First-principles data

Ba2YPaO6 (C2/m) by r2SCAN → elastic modulus c11 210 GPa, elastic modulus c12 74.4 GPa, elastic modulus c13 93.7 GPa, elastic modulus c22 200 GPa, elastic modulus c23 84.1 GPa, elastic modulus c33 215 GPa